Computed values

Within optB86b-vdW, Ni$_{2}$BaAs$_{2}$ in C2/m is found to have an electronic density of states near the Fermi level (within about 0.2 eV) of 0.669 states/eV per atom.